Computed values

* Ge4O2SBr2 in C2/m: GW (G0W0 from HSE06) calculated band-gap energy 2.12 eV